Relaxed structures from a DFT study of a Si vacancy near the interface of pseudomorphic Si0.5Ge0.5 on Si(001)

They can include metastable forms and reference structures, such as a clean host or a free molecule. Learned potentials proposed many of the starting structures, and made any amorphous part.

A periodic cell (Ge60Si179, charge -4), relaxed in r2SCAN:
239
Lattice="12.174 0 0 0 12.174 0 0 0 33.1968" pbc="T T T"
Si 11.633 1.825 0.644
Ge 7.942 0.602 0.673
Si 3.079 3.043 0.703
Si 6.699 4.273 0.656
Ge 10.372 5.485 0.654
Ge 1.872 6.688 0.699
Si 5.497 7.978 0.673
Ge 9.147 9.173 0.684
Ge 0.668 10.321 0.67
Si 4.301 11.582 0.708
Ge 6.094 6.115 2.039
Ge 0.056 0.028 2.09
Si 3.678 1.222 2.09
Ge 7.27 2.455 2.093
Ge 11.022 3.631 2.078
Si 2.437 4.826 2.096
Ge 9.805 7.327 2.121
Si 1.252 8.51 2.111
Si 4.916 9.771 2.085
Si 8.504 10.967 2.114
Si 1.887 0.627 3.5
Si 5.464 1.796 3.506
Ge 9.148 3.048 3.506
Si 0.645 4.268 3.505
Ge 4.248 5.481 3.492
Ge 7.915 6.736 3.518
Si 11.657 7.891 3.507
Ge 3.077 9.16 3.502
Si 6.704 10.37 3.501
Ge 10.345 11.566 3.491
Si 6.092 0.001 4.893
Ge 1.231 2.434 4.931
Ge 4.872 3.619 4.937
Si 0.032 6.069 4.875
Si 3.656 7.309 4.893
Si 7.296 8.568 4.89
Ge 11.006 9.708 4.897
Si 2.48 11.013 4.895
Ge 9.737 1.214 4.98
Ge 8.505 4.874 4.957
Si 7.859 0.62 6.322
Ge 10.4 5.485 6.344
Ge 1.849 6.663 6.305
Ge 5.481 7.908 6.286
Ge 9.131 9.096 6.319
Ge 0.656 10.429 6.328
Si 4.278 11.604 6.274
Si 11.582 1.823 6.371
Si 3.04 3.06 6.36
Si 6.693 4.221 6.352
Ge 3.654 1.217 7.744
Si 7.261 2.412 7.715
Si 10.987 3.629 7.724
Si 2.459 4.85 7.747
Ge 1.2 8.524 7.735
Ge 4.851 9.779 7.701
Ge 8.55 10.99 7.723
Si 0.007 0.043 7.785
Ge 6.079 6.05 7.754
Si 9.715 7.281 7.759
Si 5.479 1.867 9.147
Ge 9.123 3.018 9.079
Si 7.915 6.695 9.127
Si 10.38 11.551 9.143
Si 1.815 0.624 9.167
Ge 0.622 4.242 9.16
Si 4.238 5.442 9.154
Ge 11.521 7.905 9.184
Ge 3.03 9.153 9.182
Ge 6.697 10.37 9.155
Si 4.819 3.637 10.543
Ge 8.498 4.868 10.524
Si 2.389 10.995 10.543
Ge 6.093 0.062 10.584
Ge 9.724 1.181 10.556
Si 1.252 2.416 10.578
Si 0.02 6.076 10.57
Ge 3.645 7.259 10.589
Ge 7.297 8.494 10.576
Si 10.902 9.752 10.558
Ge 0.57 10.359 11.948
Si 7.919 0.62 12.02
Ge 11.589 1.806 11.981
Si 3.036 3.048 11.971
Ge 6.649 4.221 11.969
Ge 10.353 5.491 11.956
Si 1.804 6.632 11.98
Si 5.47 7.883 11.983
Si 9.11 9.183 11.968
Ge 4.197 11.601 11.964
Si 3.622 1.253 13.369
Si 7.31 2.418 13.39
Ge 10.931 3.649 13.424
Si 2.407 4.84 13.383
Ge 6.027 6.073 13.43
Ge 9.666 7.338 13.378
Ge 1.191 8.473 13.36
Ge 4.857 9.721 13.359
Si 8.535 10.977 13.367
Si 12.135 12.147 13.398
Ge 1.799 0.607 14.763
Ge 5.456 1.826 14.79
Si 9.072 3.058 14.796
Si 0.607 4.264 14.781
Si 4.18 5.449 14.819
Si 7.881 6.662 14.807
Ge 11.51 7.935 14.832
Ge 3.03 9.072 14.82
Ge 6.707 10.376 14.784
Si 10.331 11.552 14.77
Ge 9.688 1.208 16.18
Ge 1.175 2.451 16.217
Si 4.831 3.66 16.196
Si 8.484 4.858 16.186
Ge 12.143 6.046 16.227
Si 3.607 7.242 16.232
Ge 7.279 8.489 16.215
Si 10.905 9.78 16.21
Ge 2.398 10.942 16.236
Si 6.05 12.171 16.217
Si 7.854 0.589 17.593
Si 11.508 1.813 17.612
Si 3.038 3.045 17.588
Si 6.661 4.259 17.555
Si 10.28 5.43 17.605
Si 1.791 6.695 17.629
Si 5.414 7.889 17.594
Si 9.118 9.136 17.598
Si 0.528 10.35 17.613
Si 4.252 11.563 17.601
Si 7.263 2.432 18.935
Si 6.052 6.067 18.939
Si 9.713 7.29 18.94
Si 3.618 1.215 18.95
Si 10.88 3.607 18.994
Si 2.401 4.849 18.96
Si 1.136 8.525 18.983
Si 4.827 9.725 18.958
Si 8.471 10.944 18.966
Si 12.098 12.165 18.987
Si 1.779 0.604 20.304
Si 5.447 1.825 20.301
Si 0.563 4.238 20.313
Si 4.228 5.468 20.309
Si 7.885 6.684 20.287
Si 2.984 9.136 20.313
Si 6.653 10.327 20.33
Si 9.059 2.964 20.377
Si 11.477 7.928 20.372
Si 10.271 11.545 20.371
Si 6.042 0.008 21.67
Si 1.153 2.408 21.683
Si 4.838 3.646 21.669
Si 8.492 4.859 21.654
Si 12.144 6.076 21.666
Si 3.624 7.302 21.657
Si 7.296 8.49 21.672
Si 2.358 10.956 21.679
Si 9.586 1.113 21.806
Si 10.784 9.728 21.792
Si 11.49 1.771 23.047
Si 3.006 3.026 23.02
Si 6.674 4.271 23.02
Si 10.329 5.46 23.016
Si 1.806 6.699 23.013
Si 5.449 7.936 22.999
Si 0.523 10.344 23.037
Si 4.217 11.542 23
Si 7.757 0.404 23.245
Si 8.909 9.208 23.238
Si 9.751 7.305 24.347
Si 5.157 9.848 24.343
Si 3.615 1.194 24.371
Si 7.264 2.425 24.352
Si 10.934 3.634 24.377
Si 2.434 4.874 24.366
Si 6.105 6.119 24.361
Si 1.283 8.554 24.372
Si 11.997 12.109 24.438
Si 7.601 10.654 25.044
Si 3.214 9.199 25.64
Si 1.754 0.584 25.708
Si 5.463 1.827 25.735
Si 9.11 3.012 25.729
Si 0.606 4.263 25.719
Si 4.279 5.498 25.71
Si 7.953 6.705 25.734
Si 11.598 7.941 25.713
Si 10.056 11.461 25.74
Si 7.452 8.723 26.841
Si 6.305 12.097 26.844
Si 3.718 7.363 27.032
Si 2.514 10.967 27.038
Si 9.767 1.196 27.09
Si 1.237 2.438 27.07
Si 4.886 3.67 27.068
Si 8.543 4.86 27.071
Si 0.031 6.111 27.067
Si 10.995 9.77 27.084
Si 5.618 8.013 28.277
Si 4.426 11.576 28.283
Si 7.917 0.637 28.412
Si 11.595 1.836 28.428
Si 3.074 3.055 28.421
Si 6.721 4.27 28.431
Si 10.378 5.485 28.426
Si 1.886 6.73 28.401
Si 9.169 9.123 28.412
Si 0.684 10.36 28.4
Si 3.738 1.196 29.711
Si 6.135 6.16 29.708
Si 4.935 9.76 29.703
Si 0.063 0.006 29.77
Si 7.327 2.442 29.796
Si 10.996 3.662 29.789
Si 2.479 4.897 29.77
Si 9.764 7.311 29.786
Si 1.264 8.543 29.775
Si 8.556 10.973 29.755
Si 1.91 0.609 31.111
Si 5.497 1.839 31.143
Si 9.164 3.05 31.143
Si 0.66 4.274 31.137
Si 4.319 5.523 31.11
Si 7.93 6.707 31.134
Si 11.603 7.926 31.125
Si 3.116 9.151 31.102
Si 6.726 10.363 31.113
Si 10.392 11.579 31.113
Si 9.805 1.224 32.492
Si 1.288 2.437 32.488
Si 4.881 3.674 32.495
Si 8.511 4.866 32.488
Si 0.042 6.103 32.474
Si 3.711 7.337 32.487
Si 7.308 8.537 32.486
Si 10.989 9.755 32.471
Si 2.521 10.964 32.488
Si 6.089 12.17 32.488

A periodic cell (Ge60Si179, charge -4), relaxed in r2SCAN:
239
Lattice="12.174 0 0 0 12.174 0 0 0 33.1968" pbc="T T T"
Ge 7.883 0.587 0.675
Si 11.561 1.809 0.661
Si 3.008 3.008 0.713
Si 6.648 4.254 0.659
Ge 10.322 5.466 0.654
Ge 1.799 6.652 0.691
Si 5.426 7.961 0.662
Ge 9.087 9.159 0.684
Ge 0.598 10.303 0.682
Si 4.231 11.565 0.7
Ge 6.049 6.107 2.033
Ge 0.007 0.015 2.101
Si 3.628 1.199 2.098
Ge 7.229 2.444 2.099
Ge 10.976 3.623 2.089
Si 2.389 4.806 2.098
Ge 9.765 7.316 2.116
Si 1.201 8.486 2.106
Si 4.866 9.759 2.078
Si 8.459 10.957 2.116
Si 1.846 0.61 3.509
Si 5.424 1.783 3.506
Ge 9.107 3.039 3.514
Si 0.607 4.255 3.513
Ge 4.209 5.468 3.486
Ge 7.877 6.728 3.513
Si 11.616 7.877 3.51
Ge 3.035 9.142 3.496
Si 6.66 10.359 3.497
Ge 10.301 11.555 3.499
Ge 1.211 2.426 4.938
Ge 4.852 3.615 4.934
Si 0.01 6.064 4.88
Si 3.634 7.301 4.89
Si 7.273 8.564 4.886
Ge 10.983 9.701 4.902
Si 2.457 10.999 4.896
Si 6.069 12.169 4.892
Ge 9.715 1.211 4.987
Ge 8.483 4.874 4.958
Si 7.842 0.614 6.325
Ge 10.384 5.48 6.348
Ge 1.834 6.659 6.308
Ge 5.464 7.902 6.283
Ge 9.112 9.09 6.32
Ge 0.639 10.421 6.333
Si 4.261 11.596 6.273
Si 11.567 1.817 6.377
Si 3.027 3.056 6.361
Si 6.678 4.217 6.352
Ge 3.657 1.218 7.743
Si 7.263 2.414 7.715
Si 10.99 3.63 7.728
Si 2.463 4.852 7.749
Ge 1.204 8.525 7.74
Ge 4.855 9.78 7.7
Ge 8.553 10.992 7.726
Si 0.011 0.043 7.788
Ge 6.082 6.053 7.754
Si 9.717 7.284 7.761
Si 5.487 1.869 9.147
Ge 9.131 3.018 9.081
Si 7.924 6.695 9.128
Si 10.389 11.552 9.146
Si 1.825 0.628 9.168
Ge 0.631 4.244 9.163
Si 4.248 5.445 9.155
Ge 11.529 7.906 9.188
Ge 3.04 9.158 9.184
Ge 6.705 10.371 9.155
Si 4.846 3.645 10.543
Ge 8.526 4.874 10.525
Si 2.419 11.009 10.545
Ge 6.121 0.071 10.583
Ge 9.753 1.189 10.561
Si 1.279 2.425 10.582
Si 0.048 6.084 10.573
Ge 3.673 7.268 10.588
Ge 7.326 8.502 10.575
Si 10.931 9.761 10.562
Ge 0.606 10.374 11.948
Si 7.952 0.627 12.021
Ge 11.623 1.814 11.987
Si 3.069 3.059 11.974
Ge 6.683 4.225 11.969
Ge 10.386 5.496 11.959
Si 1.838 6.644 11.981
Si 5.505 7.891 11.981
Si 9.142 9.191 11.97
Ge 4.233 11.616 11.968
Si 3.677 1.276 13.375
Si 7.359 2.43 13.395
Ge 10.983 3.662 13.432
Si 2.458 4.859 13.384
Ge 6.08 6.086 13.425
Ge 9.716 7.35 13.378
Ge 1.247 8.496 13.357
Ge 4.912 9.738 13.354
Si 8.584 10.99 13.369
Si 0.015 12.163 13.407
Ge 1.863 0.626 14.769
Ge 5.514 1.85 14.805
Si 9.125 3.07 14.8
Si 0.667 4.282 14.786
Si 4.242 5.464 14.817
Si 7.934 6.675 14.806
Ge 11.569 7.96 14.82
Ge 3.095 9.092 14.817
Ge 6.761 10.391 14.787
Si 10.385 11.568 14.773
Si 6.121 0.017 16.221
Ge 9.762 1.228 16.185
Ge 1.265 2.478 16.227
Si 4.904 3.696 16.214
Si 8.543 4.875 16.187
Ge 0.041 6.084 16.214
Si 3.697 7.267 16.222
Ge 7.352 8.507 16.214
Si 10.975 9.8 16.211
Ge 2.485 10.964 16.238
Si 7.926 0.613 17.596
Si 11.596 1.84 17.605
Si 3.131 3.063 17.619
Si 6.73 4.302 17.585
Si 10.348 5.474 17.58
Si 1.886 6.712 17.6
Si 5.5 7.916 17.604
Si 9.188 9.16 17.601
Si 0.615 10.368 17.599
Si 4.339 11.58 17.619
Si 7.33 2.458 18.937
Si 10.977 3.667 18.949
Si 9.78 7.315 18.945
Si 1.255 8.537 18.947
Si 0.034 0.016 18.969
Si 3.736 1.228 18.987
Si 2.488 4.891 18.962
Si 6.148 6.128 18.987
Si 4.937 9.749 18.98
Si 8.56 10.975 18.968
Si 1.883 0.618 20.314
Si 9.15 3.057 20.3
Si 0.645 4.274 20.298
Si 4.31 5.503 20.328
Si 11.604 7.916 20.301
Si 3.087 9.15 20.307
Si 10.382 11.585 20.336
Si 5.571 1.815 20.372
Si 7.973 6.78 20.371
Si 6.763 10.368 20.371
Si 9.74 1.248 21.68
Si 1.242 2.446 21.658
Si 4.904 3.663 21.674
Si 8.547 4.889 21.657
Si 0.035 6.094 21.666
Si 3.713 7.34 21.685
Si 10.999 9.73 21.672
Si 2.509 10.969 21.681
Si 6.255 0.014 21.791
Si 7.451 8.626 21.805
Si 11.591 1.808 23.001
Si 3.063 3.045 23.015
Si 6.717 4.283 23.023
Si 10.371 5.475 23.019
Si 1.864 6.719 23.022
Si 5.55 7.973 23.049
Si 0.65 10.38 23
Si 4.345 11.578 23.039
Si 8.128 0.525 23.241
Si 9.283 9.334 23.242
Si 7.297 2.433 24.349
Si 11.887 12.07 24.348
Si 3.586 1.192 24.375
Si 10.939 3.625 24.361
Si 2.437 4.87 24.369
Si 6.109 6.11 24.379
Si 9.783 7.317 24.355
Si 1.252 8.55 24.372
Si 5.044 9.809 24.438
Si 9.435 11.257 25.046
Si 1.659 0.547 25.643
Si 5.449 1.803 25.712
Si 9.096 3.031 25.736
Si 0.592 4.247 25.712
Si 4.266 5.48 25.721
Si 7.939 6.726 25.73
Si 11.581 7.919 25.741
Si 3.116 9.162 25.707
Si 6.987 10.453 25.738
Si 9.595 1.015 26.851
Si 10.741 9.822 26.852
Si 1.153 2.382 27.037
Si 2.359 10.953 27.04
Si 4.843 3.631 27.067
Si 8.504 4.873 27.072
Si 12.162 6.074 27.072
Si 3.634 7.307 27.068
Si 7.281 8.543 27.088
Si 6.049 12.146 27.081
Si 11.43 1.725 28.285
Si 0.45 10.342 28.287
Si 7.87 0.619 28.412
Si 2.991 3.018 28.402
Si 6.671 4.249 28.429
Si 10.327 5.465 28.431
Si 1.802 6.693 28.425
Si 5.455 7.9 28.423
Si 9.125 9.105 28.418
Si 4.191 11.561 28.402
Si 10.909 3.574 29.713
Si 1.138 8.553 29.716
Si 12.123 12.154 29.716
Si 3.609 1.207 29.778
Si 7.269 2.42 29.795
Si 2.405 4.853 29.772
Si 6.048 6.071 29.787
Si 9.706 7.289 29.791
Si 4.821 9.733 29.759
Si 8.485 10.949 29.758
Si 1.775 0.59 31.116
Si 5.43 1.821 31.148
Si 9.105 3.026 31.134
Si 0.566 4.211 31.098
Si 7.872 6.684 31.147
Si 11.536 7.906 31.124
Si 2.984 9.131 31.103
Si 6.652 10.345 31.119
Si 10.319 11.56 31.111
Si 4.224 5.461 31.152
Si 12.15 6.061 32.444
Si 9.742 1.206 32.494
Si 1.199 2.416 32.499
Si 4.814 3.634 32.526
Si 8.463 4.842 32.49
Si 3.622 7.316 32.482
Si 7.244 8.52 32.488
Si 10.927 9.739 32.471
Si 2.431 10.952 32.489
Si 6.027 12.155 32.493

A periodic cell (Ge60Si179, charge -3, net moment 1 μB), relaxed in r2SCAN:
239
Lattice="12.174 0 0 0 12.174 0 0 0 33.1968" pbc="T T T"
Ge 7.881 0.586 0.675
Si 11.559 1.808 0.662
Si 3.006 3.007 0.713
Si 6.646 4.253 0.66
Ge 10.32 5.464 0.654
Ge 1.797 6.65 0.69
Si 5.423 7.959 0.66
Ge 9.085 9.157 0.684
Ge 0.596 10.302 0.683
Si 4.23 11.563 0.7
Ge 6.047 6.107 2.033
Ge 0.005 0.014 2.101
Si 3.627 1.198 2.098
Ge 7.228 2.443 2.099
Ge 10.976 3.622 2.089
Si 2.389 4.806 2.098
Ge 9.764 7.314 2.115
Si 1.201 8.484 2.104
Si 4.864 9.757 2.077
Si 8.458 10.956 2.115
Si 1.844 0.608 3.508
Si 5.423 1.783 3.507
Ge 9.107 3.038 3.513
Si 0.606 4.254 3.513
Ge 4.209 5.468 3.486
Ge 7.876 6.727 3.511
Si 11.615 7.876 3.509
Ge 3.033 9.14 3.495
Si 6.658 10.358 3.497
Ge 10.299 11.553 3.499
Ge 1.212 2.425 4.938
Ge 4.851 3.615 4.935
Si 0.01 6.063 4.882
Si 3.634 7.301 4.891
Si 7.272 8.562 4.887
Ge 10.982 9.701 4.901
Si 2.454 10.998 4.897
Si 6.068 12.168 4.893
Ge 9.714 1.211 4.986
Ge 8.483 4.874 4.956
Si 7.841 0.614 6.324
Ge 10.383 5.479 6.346
Ge 1.834 6.659 6.309
Ge 5.463 7.901 6.284
Ge 9.111 9.09 6.319
Ge 0.637 10.419 6.332
Si 4.258 11.594 6.273
Si 11.567 1.816 6.375
Si 3.028 3.056 6.361
Si 6.677 4.218 6.35
Ge 3.657 1.217 7.743
Si 7.263 2.415 7.716
Si 10.99 3.63 7.727
Si 2.463 4.852 7.748
Ge 1.204 8.526 7.739
Ge 4.853 9.779 7.7
Ge 8.552 10.991 7.724
Si 0.01 0.042 7.787
Ge 6.082 6.053 7.753
Si 9.718 7.283 7.759
Si 5.487 1.868 9.148
Ge 9.131 3.018 9.082
Si 7.924 6.695 9.128
Si 10.387 11.552 9.146
Si 1.824 0.627 9.167
Ge 0.631 4.244 9.162
Si 4.248 5.446 9.154
Ge 11.529 7.907 9.186
Ge 3.039 9.158 9.184
Ge 6.703 10.371 9.154
Si 4.847 3.646 10.543
Ge 8.527 4.875 10.526
Si 2.418 11.009 10.545
Ge 6.121 0.07 10.582
Ge 9.752 1.189 10.561
Si 1.278 2.425 10.582
Si 0.048 6.084 10.572
Ge 3.673 7.269 10.588
Ge 7.326 8.503 10.573
Si 10.93 9.761 10.562
Ge 0.605 10.374 11.948
Si 7.951 0.627 12.02
Ge 11.622 1.814 11.986
Si 3.069 3.059 11.973
Ge 6.683 4.226 11.967
Ge 10.388 5.496 11.959
Si 1.838 6.646 11.98
Si 5.505 7.892 11.979
Si 9.141 9.191 11.968
Ge 4.232 11.616 11.967
Si 3.676 1.275 13.375
Si 7.358 2.432 13.393
Ge 10.985 3.663 13.431
Si 2.459 4.861 13.383
Ge 6.082 6.088 13.424
Ge 9.716 7.351 13.377
Ge 1.247 8.497 13.357
Ge 4.912 9.739 13.354
Si 8.584 10.99 13.369
Si 0.015 12.164 13.406
Ge 1.862 0.627 14.77
Ge 5.513 1.85 14.804
Si 9.126 3.071 14.799
Si 0.669 4.282 14.787
Si 4.243 5.466 14.815
Si 7.934 6.676 14.806
Ge 11.569 7.96 14.819
Ge 3.094 9.093 14.816
Ge 6.761 10.391 14.786
Si 10.384 11.569 14.774
Si 6.122 0.017 16.219
Ge 9.761 1.229 16.184
Ge 1.267 2.478 16.228
Si 4.905 3.697 16.212
Si 8.544 4.877 16.186
Ge 0.043 6.085 16.213
Si 3.699 7.269 16.222
Ge 7.353 8.508 16.213
Si 10.977 9.8 16.21
Ge 2.486 10.965 16.236
Si 7.927 0.613 17.594
Si 11.596 1.841 17.605
Si 3.134 3.063 17.619
Si 6.73 4.304 17.583
Si 10.35 5.474 17.578
Si 1.886 6.713 17.599
Si 5.501 7.917 17.604
Si 9.189 9.161 17.599
Si 0.617 10.368 17.598
Si 4.34 11.581 17.618
Si 7.331 2.459 18.935
Si 10.978 3.668 18.949
Si 9.782 7.316 18.943
Si 1.257 8.538 18.947
Si 0.034 0.017 18.967
Si 3.739 1.228 18.989
Si 2.489 4.892 18.96
Si 6.15 6.129 18.988
Si 4.939 9.751 18.981
Si 8.561 10.975 18.967
Si 1.883 0.619 20.313
Si 9.15 3.06 20.297
Si 0.646 4.275 20.297
Si 4.311 5.504 20.326
Si 11.605 7.917 20.3
Si 3.088 9.152 20.308
Si 10.383 11.586 20.335
Si 5.574 1.815 20.374
Si 7.976 6.78 20.369
Si 6.765 10.369 20.371
Si 9.741 1.25 21.676
Si 1.243 2.447 21.657
Si 4.904 3.665 21.673
Si 8.548 4.89 21.656
Si 0.036 6.095 21.665
Si 3.715 7.341 21.685
Si 10.999 9.73 21.671
Si 2.509 10.97 21.681
Si 6.258 0.013 21.794
Si 7.453 8.627 21.804
Si 11.591 1.809 22.999
Si 3.063 3.046 23.014
Si 6.717 4.285 23.022
Si 10.373 5.474 23.017
Si 1.865 6.719 23.021
Si 5.552 7.974 23.049
Si 0.649 10.379 23
Si 4.344 11.578 23.039
Si 8.132 0.529 23.242
Si 9.284 9.333 23.243
Si 7.295 2.435 24.349
Si 11.883 12.071 24.346
Si 3.584 1.192 24.374
Si 10.938 3.625 24.361
Si 2.437 4.87 24.368
Si 6.109 6.111 24.38
Si 9.783 7.316 24.355
Si 1.253 8.551 24.372
Si 5.045 9.81 24.437
Si 9.44 11.262 25.047
Si 1.655 0.546 25.644
Si 5.446 1.803 25.711
Si 9.095 3.031 25.735
Si 0.591 4.246 25.711
Si 4.265 5.48 25.721
Si 7.939 6.725 25.73
Si 11.581 7.917 25.74
Si 3.116 9.162 25.707
Si 6.988 10.452 25.74
Si 9.593 1.015 26.849
Si 10.737 9.819 26.852
Si 1.151 2.382 27.037
Si 2.357 10.953 27.039
Si 4.841 3.631 27.067
Si 8.502 4.872 27.072
Si 12.16 6.072 27.073
Si 3.632 7.306 27.068
Si 7.28 8.541 27.087
Si 6.047 12.146 27.08
Si 11.428 1.722 28.285
Si 0.447 10.342 28.285
Si 7.868 0.617 28.411
Si 2.988 3.017 28.401
Si 6.668 4.247 28.429
Si 10.325 5.462 28.431
Si 1.8 6.692 28.425
Si 5.453 7.898 28.423
Si 9.121 9.103 28.418
Si 4.189 11.56 28.401
Si 10.906 3.572 29.713
Si 1.134 8.552 29.714
Si 12.121 12.152 29.717
Si 3.607 1.206 29.776
Si 7.267 2.418 29.794
Si 2.402 4.851 29.771
Si 6.046 6.07 29.786
Si 9.704 7.287 29.791
Si 4.819 9.732 29.758
Si 8.482 10.948 29.758
Si 1.773 0.588 31.116
Si 5.427 1.819 31.147
Si 9.102 3.024 31.135
Si 0.564 4.209 31.097
Si 7.87 6.681 31.146
Si 11.533 7.904 31.125
Si 2.98 9.131 31.101
Si 6.649 10.343 31.118
Si 10.316 11.558 31.112
Si 4.222 5.459 31.151
Si 12.148 6.059 32.444
Si 9.74 1.205 32.495
Si 1.197 2.414 32.498
Si 4.813 3.633 32.526
Si 8.461 4.841 32.49
Si 3.619 7.315 32.48
Si 7.242 8.518 32.488
Si 10.925 9.738 32.472
Si 2.429 10.951 32.49
Si 6.025 12.154 32.492
